Simulation summary

According to WC, beta-molybdenum digermanide [I4/mmm, tetragonal] (-1.2% (100) biaxial strain) has a theoretical band gap E_g of 0.00 eV. Experimentally, unstrained MoGe2 (phase not stated) has a band gap of 0 eV (metallic, no gap).